Computed values

| Compound | Space group | System | Theory | Remark | Result |
|---|---|---|---|---|---|
| isolated neutral N–Pb diatomic system | - | pair energy minus the sum of the isolated-atom energies, lowest state found | scalar-relativistic ωB97M-V | not checked against measurements; lacks spin-orbit coupling, which matters here | two-body interaction energy at 1.4 Å separation 7.773 eV; two-body interaction energy at 1.5 Å separation 3.286 eV; two-body interaction energy at 1.6 Å separation 0.590 eV; two-body interaction energy at 1.8 Å separation -1.681 eV; two-body interaction energy at 2 Å separation -2.126 eV |
| gas-phase reaction ZrCl3(NHEt) → ZrCl3(NH2) + C2H4 | - | - | r2SCAN-D4//PBE0-D3(BJ) | not checked against measurements | 298 K reaction enthalpy 81.1 kJ mol⁻¹ |
| aqueous hydrolysis of the silicon–nitrogen bond by H2O in silicon nitride modeled as the Si(NH2)3-NHSi(OH)3 cluster | - | in neat water with 3 additional explicit waters, associative route | PBE0-D3(BJ)/SMD//B3LYP-D4 | this method missed its lab check | Gibbs free energy of the reactant complex relative to the separated reactants at 25 °C -2.6 kJ mol⁻¹; ΔG at 25 °C from the separated reactants to the first transition state (Si–O bond formation with hydrogen transfer) 46.3 kJ mol⁻¹; relative free energy ΔG of the adduct IM1 at 25 °C (separated reactants taken as zero) -11.5 kJ mol⁻¹; Gibbs free energy of the second transition state (H transfer) relative to the separated reactants at 25 °C 22.8 kJ mol⁻¹; G(INT2, adduct) − G(separated reactants) at 25 °C -12.0 kJ mol⁻¹; Int3 adduct free energy vs. free reactants (25 °C) 10.0 kJ mol⁻¹ |
| amorphous Si3N4 with 4.3 NH2 and 4.3 NH per 100 Å² of surface | - | dicarbonyl(cyclopentadienyl)(ethyl)ruthenium adsorbed on a full inhibitor layer of acetylacetone (enol) (bound by Hacac + NH2* → C5H7O2* + NH3; 3.4 per nm²), 1.16 nm² of surface per supercell | transition-state theory on r2SCAN+rVV10 | not checked against measurements; one patch of a glass that a learned potential made; the slab has a lower form; with estimated vibrations | activation energy for molecular desorption from the Arrhenius equation at 250 °C 0.56 eV; log10 of the attempt frequency for molecular desorption in s⁻¹ at 250 °C 17.9; log10 of the rate coefficient for molecular desorption in s⁻¹ at 150 °C 11.3; log10 of the rate coefficient for molecular desorption in s⁻¹ at 250 °C 12.6 |
| gas-phase dipolar dissociation e⁻ + Bi(SiH3) → Bi⁺ + SiH3⁻ + e⁻ | - | - | r2SCAN-D4//ωB97X-D3(BJ) | not checked against measurements; an atom's spin-orbit lowering may be too small | thermodynamic threshold energy at 0 K 8.15 eV |
| elementary step AlH3* + * → AlH2* + H* on RuAl(100) with Al termination | - | - | RPBE//rev-vdW-DF2 | this method puts whole depositions too far uphill | ΔE_rxn (species adsorbed separately) 0.28 eV |
| clean Mo(110) vs. amorphous SiO2 with 4.1 OH/nm² | - | initial uptake of MoCl5 after the inhibitor 2,2,6,6-tetramethyl-3,5-heptanedione (enol) (100 Pa; a full layer wherever it stays), gas-phase precursor at a pressure of 10 Pa | transition-state theory on rev-vdW-DF2//r2SCAN+rVV10 (no better than guessing on published processes) | this method missed its lab check on sticking probabilities; first steps on ideal surfaces, not a film's selectivity; one patch of a glass that a learned potential made; the slab has a lower form; this approach missed its lab check on selectivity; uptake on Mo(110) may be too high; uptake on SiO2 may be too low | base-10 logarithm of the uptake rate on Mo(110) relative to SiO2 at 250 °C 2.0; base-10 logarithm of the uptake rate on Mo(110) relative to SiO2 at 400 °C 2.5; base-10 logarithm of the uptake rate on Mo(110) relative to SiO2 at 550 °C 2.8 |
| CH2C(O)CC(CH)O* dissociation into CH2C(O)CCO* and CH* on Ir(211) | - | - | optB88-vdW//rev-vdW-DF2 | not checked against measurements | ΔE_rxn (species adsorbed separately) -0.05 eV |
| the gas-phase dissociative electron attachment e⁻ + TiMeF2 → TiF2 + CH3⁻ | - | - | ωB97M-V//ωB97X-D3(BJ) | not checked against measurements | thermodynamic threshold energy at 0 K 2.72 eV |
| gaseous OF2 | - | name: oxygen difluoride | ωB97M-V//ωB97X-D3(BJ) | - | O 2p component of the MO emptied upon vertical ionization 62 %; F 2p component of the MO emptied upon vertical ionization 38 %; root-mean-square orbital radius r_rms of the electron removed by vertical ionization 1.1 Å |
| amorphous InGaZnO4 (a-InGaZnO4) | - | O atom (bonded to 2 Ga and 2 Zn; 3.72 Å from the defect) at interstitial H (charge -1; as H on metal; nearest metals In at 1.9 Å, Ga at 2.0 Å, Zn at 2.6 Å, Ga at 3.1 Å and Zn at 3.4 Å) | LAK on r2SCAN geometries | such values missed their lab check; a learned potential made the glass; usually not the lowest form at this charge | ¹⁷O C_Q -2.60 MHz |
| reactant complex of the gas-phase protolysis MoO2Br2 + (CH3)2NNH2 → MoO2(CH3N(CH3)NH)Br + HBr | - | singlet state | PBE0-D3(BJ)//ωB97X-D3(BJ) | not checked against measurements | H(298 K) − ΣH(free reactants, 298 K) -80.9 kJ mol⁻¹ |
| amorphous In-Ga-Zn-O (In:Ga:Zn = 1:3:6) | - | H atom (neighbours Ga at 1.67 Å (which has 3 O), Zn at 1.77 Å (3 O); nearest O at 2.66 and 2.71 Å) at an O vacancy holding one H (charge -1; as H on metal; the missing O was bonded to 1 In, 1 Ga and 2 Zn; nearest metals Ga at 1.9 Å, Zn at 2.0 Å, Zn at 2.3 Å, In at 2.9 Å and Zn at 3.5 Å) | HSE06 on r2SCAN geometries | such values missed their lab check, which had only other elements; a learned potential made the glass; it may ionize in a larger cell; metals trap two of the electrons, and in HSE06 such forms are almost never as stable as charge +1 | ²H quadrupole coupling constant C_Q 0.057 MHz; EFG asymmetry parameter η 0.58 |
| a-WO3 (4.1 OH/nm², model of W native oxide) vs. a-SiO2 (4.1 OH/nm²) | - | initial uptake of tricarbonyl(trimethylenemethane)ruthenium after the inhibitor trimethoxy(propyl)silane (100 Pa; a layer with a one-molecule gap in each cell wherever it stays), gas-phase precursor at a pressure of 10 Pa | transition-state theory on r2SCAN+rVV10 (no better than guessing on published processes) | this method missed its lab check on sticking probabilities; first steps on ideal surfaces, not a film's selectivity; one patch of a glass that a learned potential made; the limits are for a further step that takes 1 s or no time; the reference surface relaxed to a lower form; the slab has a lower form; this approach missed its lab check on selectivity; uptake on oxidised W is rough | lower-bound log₁₀ uptake-rate ratio, oxidised W/SiO2, at 150 °C -4.4; lower-bound log₁₀ uptake-rate ratio, oxidised W/SiO2, at 250 °C -5.9; lower-bound log₁₀ uptake-rate ratio, oxidised W/SiO2, at 350 °C -6.9; log10(rox-W/r_SiO2) upper bound (150 °C) 1.0; log10(rox-W/r_SiO2) upper bound (250 °C) 2.4; log10(rox-W/r_SiO2) upper bound (350 °C) 4.2 |
| gas-phase electron-impact dissociative ionization InH2Cl + e⁻ → Cl⁺ + InH2 + 2e⁻ | - | - | CCSD(T)//ωB97X-D3(BJ) | not checked against measurements | thermodynamic threshold energy at 0 K 17.09 eV |
| OH-terminated amorphous Ta2O5 (4.7 OH nm⁻²) | - | reaction MoCl5 → MoCl4* + Cl* at a full inhibitor layer of ethanol (bound by EtOH + OH* → C2H5O* + H2O; 4.7 per nm²), 1.27 nm² of surface per supercell | r2SCAN+rVV10 | not checked against measurements; in the adsorbed product the ligand only bridges to the surface; one patch of a glass that a learned potential made; the slab has a lower form | reaction energy before product desorption, relative to the separated reactants -0.35 eV |
| one NH3 molecule on free-standing graphene with a six-atom hole (one ring) | - | in its physisorption well | r2SCAN+rVV10 | the molecule can also react with the sheet | longest N-H bond length in the molecule 1.017 Å; maximum displacement d_max of any atom in the sheet 0.03 Å; total magnetic moment μ_tot (spin contribution) 0.00 μ_B; size of the largest atomic moment that opposes the main one (in its PAW sphere) 0.58 μB; size of the largest atomic moment (in its PAW sphere) 0.59 μB |
| hydroxylated monoclinic-phase HfO2 (-111), OH site density 2.3 per nm² terminal plus 2.3 per nm² bridging | - | reaction O-H* + TiCl4 → O-TiCl3* + HCl (first ligand exchange), slab model with a 1.31 nm² lateral cell | transition-state theory on ωB97M-V//r2SCAN+rVV10 | r2SCAN+rVV10 missed its lab check on barriers; a lower path may exist | log10 of the surface reaction rate constant in s⁻¹, starting from the adsorbed state, at 100 °C 5.9; log10 of the surface reaction rate constant in s⁻¹, starting from the adsorbed state, at 200 °C 7.1; log10 of the surface reaction rate constant in s⁻¹, starting from the adsorbed state, at 300 °C 8.0; log10 of the surface reaction rate constant in s⁻¹, starting from the adsorbed state, at 400 °C 8.5 |
| α-cristobalite SiO2(101) with 4.9 single silanols per nm² | - | reaction O-H* + W(NtBu)2(NMe2)2 → O-W(NtBu)2(NMe2)* + HNMe2 (first ligand exchange), 1.63 nm² cell | HSE06-D3(BJ)//r2SCAN+rVV10 | not checked against measurements | adsorption energy before reaction (negative if bound) -1.24 eV; E(separated products) − E(separated reactants) -1.27 eV; E(separated products, best site found) − E(separated reactants) -1.48 eV; ΔE_rxn from the separated reactants to the adsorbed products, prior to desorption -1.72 eV; product desorption energy 0.45 eV |
| Pd2LuSi2 | I4/mmm, No. 139 | - | PBEsol + Boltzmann transport | the same calculation in r2SCAN missed its lab check | electron-phonon resistivity at 373 K along [100] 29.7 μΩ cm; ρc(373 K), phonon-limited 12.5 μΩ cm; direction-averaged phonon-limited resistivity at 373 K 20.3 μΩ cm |
| gas-phase dissociation Zr(NEtMe)2 → Zr(NEtMe) + NEtMe | - | - | PBE0-D3(BJ)//ωB97X-D3(BJ) | not checked against measurements; a ground state's spin is unsure | BDE(0 K) 3.88 eV |
| the reaction Al(C2H5)2F* → Al(C2H5)F* + C2H5* on Al/Ir-terminated IrAl(110) | - | - | harmonic transition-state theory on RPBE//rev-vdW-DF2 | - | 200 °C forward rate constant, log10(k/s⁻¹) 11.9; 300 °C forward rate constant, log10(k/s⁻¹) 12.1; 400 °C forward rate constant, log10(k/s⁻¹) 12.2; log10(k_rev/s⁻¹) at 300 °C, per site at unit coverages 7.1; log10 of the reactive sticking probability at 300 °C -0.1 |
| aqueous Si–F bond cleavage in Si(OH)2F-F by H2O with the assistance of HF | - | 3 additional explicit H₂O, etchant at 1 mol L⁻¹, associative reaction path | ωB97M-V/C-PCM//B3LYP-D4 | this method missed its lab check | Gibbs free energy barrier at 25 °C (largest rise from the reactants or any preceding minimum) 70.5 kJ mol⁻¹; log₁₀(k_TST/s⁻¹) per bond (25 °C, [etchant] = 1 M) 0.4 |
| TiSi2 | Fddd | Ar on Si's site, with a the shortest axis and c the longest | r2SCAN | not checked against measurements | formation energy relative to the most stable Ar site in the extreme Ti-rich limit, where a native defect has zero formation energy 0.00 eV; formation energy relative to the most stable Ar site in the extreme Si-rich limit, where a native defect has zero formation energy 1.27 eV; relative formation energy of Ar (most stable site = 0) at chemical potentials midway between the two limits 0.00 eV |
| amorphous In-Ga-Zn-O (In:Ga:Zn = 3:1:2) | - | Zn atom (neighbours O at 1.92, 1.95, 2.07 and 2.12 Å; H at 1.79 Å; nearest metal In at 3.12 Å; 1.79 Å from the defect) at interstitial H (charge 0; as H on metal; nearest metals Zn at 1.7 Å, Zn at 1.8 Å, Zn at 3.0 Å, In at 3.6 Å and In at 3.7 Å) | LAK on r2SCAN geometries | a learned potential made the glass; the structure isn't a minimum in HSE06; the isotropic part lacks core polarization; this form is never the stable one in HSE06 | ⁶⁷Zn isotropic hyperfine parameter A_iso -63.0 MHz; principal ⁶⁷Zn hyperfine coupling constant of smallest magnitude -42.0 MHz; principal ⁶⁷Zn HFCC (middle in magnitude) -64.0 MHz; ⁶⁷Zn hyperfine tensor eigenvalue of greatest magnitude -84.0 MHz |
| gas-phase ion-pair formation e⁻ + MgEtCl → MgEt⁺ + Cl⁻ + e⁻ | - | - | B2GP-PLYP-D3(BJ)//ωB97X-D3(BJ) | not checked against measurements | thermodynamic threshold energy at 0 K 7.70 eV |
| gaseous MoO(NMe2)⁺ | - | triplet, cation of: (dimethylamido)oxomolybdenum | ωB97X-D3(BJ) | - | Hirshfeld charge q(Mo) 1.06 e; Hirshfeld charge q(O) -0.26 e; partial charge of the N(CH₃)₂ ligand by Hirshfeld partitioning 0.20 e; Hirshfeld spin on Mo 1.87; Hirshfeld spin on O 0.01; Hirshfeld spin density on the NMe2 ligand 0.12 |
| Cu at the [1-10]-tilt Σ11 (113) symmetric grain boundary in fcc Rh | - | Rh-site substitution, solute areal density 8.35 nm⁻² | r2SCAN + Landauer transport | this method missed its lab check on pure metals' clean boundaries; may not be converged | added area-specific resistance vs. the undoped boundary 0.195 fΩ m²; ASR (area-specific resistance) 0.390 fΩ m²; R̄ 47.9 %; Landauer G/A 1.229 ×10¹⁵ S/m² |
| CH2* → CH* + H* on the Si-terminated tetragonal WSi2(112) surface | - | - | RPBE//rev-vdW-DF2 | not checked against measurements; the surface itself rearranges | ΔE_rxn (species adsorbed separately) -0.31 eV |
| polar orthorhombic (Pca21) ZrO2 with Sr on 6.25% of the cation sites and compensating vacancies on 3.12% of the O sites, with the dopants filling adjacent cation planes in turn, normal to the polar phase's c axis | - | stress-free, Zr30Sr2O62 cell, uniform polarization reversal with oxygen crossing the cation planes, through Pbcm | r2SCAN | the same calculation in r2SCAN+rVV10 missed its lab check; real films switch at far lower fields | intrinsic coercive field for forward switching, from the steepest slope of the energy path 16.0 MV/cm; intrinsic Ec from the steepest slope of the path (backward) 16.1 MV/cm |
| amorphous In-Ga-Zn-O (In:Ga:Zn = 1:1:2) | - | Zn atom (bonded to 4 O at 1.92 to 2.03 Å), pristine, quenched model 4 | r2SCAN | such values missed their lab check; a learned potential made the glass | zinc-67 quadrupolar coupling C_Q 17.8 MHz; EFG asymmetry parameter η 0.19 |
| monoclinic P21/c Hf0.5Zr0.5O2 with 18.8% cation-site Sc doping and 4.69% of O sites vacant for charge compensation | - | cell and ions relaxed to zero stress, single Hf13Zr13Sc6O61 SQS cell | r2SCAN+rVV10 | not checked against measurements | smallest pseudocubic lattice constant 5.132 Å; pseudocubic lattice parameter bpc, with apc ≤ bpc ≤ cpc 5.146 Å; largest pseudocubic lattice parameter 5.283 Å |